Computed values

a collision-limit estimate on ωB97M-V//PBE0-D3(BJ) run on gas-phase reaction CoCp(vtms)(CO) → CoCp(vtms) + CO, vtms: vinyltrimethylsilane (remark: not checked against measurements; the functionals disagree widely; at the collision or kT/h limit) finished: log₁₀ of the upper-bound high-pressure-limit rate coefficient in s⁻¹ at 400 °C = 13.1
r²SCAN+rVV10 run on clean Cu(110) surface after uptake of 8.4 S atoms/nm², reaction S(g) → S(surface), 0.72 nm^2 surface supercell (remark: this method missed its lab check; a rebuilt layer, which a real surface needn't reach) finished: cumulative average reaction energy up to this coverage, starting from zero = -4.73 eV
rev-vdW-DF2//r²SCAN+rVV10 run on otherwise H-covered Si(001)-2×1, reaction SiHCl(g) → SiHCl* (addition to dangling bonds; the Si atom bridges the two sites) at the two atoms of one dimer (bare Ge and bare Ge), 2.36 nm² cell (remark: not checked against measurements; one of the step's bonds has already formed) finished: adsorption energy of the reactant before it reacts (negative values mean binding) = -1.69 eV
a collision-limit estimate on ωB97M(2)//PBE0-D3(BJ) run on gas-phase reaction PH2(NMe2) → PH2 + NMe2 (remark: not checked against measurements) finished: log₁₀ of the upper-bound high-pressure-limit rate coefficient in s⁻¹ at 200 °C = -12.6, log₁₀ of the upper-bound high-pressure-limit rate coefficient in s⁻¹ at 300 °C = -7.2, log₁₀ of the upper-bound high-pressure-limit rate coefficient in s⁻¹ at 400 °C = -3.4
ωB97X-D3(BJ) run on gaseous V(SH), name: (sulfanyl)vanadium finished: distance between V and S = 2.284 Å
RPBE run on Re segregant at the coincidence interface between Cu(111) and β-Si₃N₄(0001), one solute per 0.50 nm² of interface, lattice-matched at 9:1 surface cells with a 0° twist, mismatch strain of -0.3% and -0.3% taken up by Si₃N₄ (remark: not checked against measurements; an idealized interface, with no sites tried inside the Si3N4) finished: minimum segregation energy over all sites, relative to a substitutional site in bulk Cu (negative if bound) = -0.50 eV
a collision-limit estimate on ωB97M-V//PBE0-D3(BJ) with Lindemann falloff run on gas-phase reaction ScCl3 → ScCl2 + Cl (remark: not checked against measurements) finished: log₁₀ kub (s⁻¹), upper bound at T = 300 °C and p(N₂) = 100 Pa = -30.4
r²SCAN run on In₂O₃ with an amorphous structure, In atom (bonded to 6 O; 2.75 Å from the defect) at interstitial H (charge -1; as H on metal; nearest metals In at 1.9 Å, In at 2.0 Å, In at 2.8 Å, In at 2.8 Å and In at 3.3 Å) (remark: not checked against measurements; a learned potential made the glass; usually not the lowest form at this charge; without the cell's charged background, about 0.2 eV higher per unit of positive charge; with the core hole its sign may differ) finished: initial-state ΔBE(In 1s) vs. the In mean in the defect-free film = 0.44 eV, initial-state In 1s core-level binding energy shift relative to the same atom in the defect-free structure = 0.10 eV